Computed values

When p-type conduction in Ca₃As₂P (P-62m, #189) is calculated with HSE06+SOC, the thermopower at 600 K for a doping level of 1e+18 cm⁻³ is -55 μV/K, the thermopower at 600 K for a doping level of 1e+19 cm⁻³ is 290 μV/K, the thermopower at 600 K for a doping level of 1e+20 cm⁻³ is 150 μV/K and the thermopower at 600 K for a doping level of 1e+21 cm⁻³ is 54 μV/K.